r2SCAN meta-GGA run on Pt5Zn6 (space group Immm) finished: ρ = 13.87 g/cm^3, E_hull (compound itself excluded from the hull) = 28 meV per atom, E_coh = 3.96 eV per atom, density of states at the Fermi energy = 0.22 per eV per atom
r2SCAN+U run on Ho3CoO6 (space group Cmc2_1) finished: ρ = 8.33 g/cm^3, E_hull (compound itself excluded from the hull) = 29 meV per atom
r2SCAN meta-GGA run on Nb4Ni2C (space group Fd-3m) finished: ρ = 8.40 g/cm^3, E_hull (compound itself excluded from the hull) = -20 meV per atom, E_coh = 6.49 eV per atom, density of states at the Fermi energy = 1.04 per eV per atom
r2SCAN+rVV10 run on Cr3C2 (space group Cmcm) finished: ρ = 6.59 g/cm^3, E_hull (compound itself excluded from the hull) = 31 meV per atom, E_coh = 5.34 eV per atom, density of states at the Fermi energy = 0.41 per eV per atom; vs lab value: Cr3C2 (Pnma): cohesive energy 5.59 eV per atom (from measured formation heat and elemental cohesive energies); Cr3C2 (orthorhombic, Pnma): density 6.68 g/cm³ (X-ray density)
r2SCAN meta-GGA run on ScPt2B (space group P6_222) finished: ρ = 12.29 g/cm^3, E_coh = 6.40 eV per atom, density of states at the Fermi energy = 0.161 per eV per atom
r2SCAN meta-GGA run on Nb6Sn5 (space group Immm) finished: ρ = 8.63 g/cm^3, E_hull (compound itself excluded from the hull) = -11 meV per atom, E_coh = 5.14 eV per atom, density of states at the Fermi energy = 0.49 per eV per atom; vs lab value: density 8.6 g/cm³
r2SCAN meta-GGA run on NaSrSnNbO6 (space group F-43m) finished: ρ = 5.40 g/cm^3, E_hull (compound itself excluded from the hull) = 27 meV per atom, E_coh = 5.55 eV per atom
r2SCAN meta-GGA run on Ba3Cu4As4 (space group Immm) finished: ρ = 6.62 g/cm^3, E_hull (compound itself excluded from the hull) = 143 meV per atom, E_coh = 3.65 eV per atom, density of states at the Fermi energy = 0.13 per eV per atom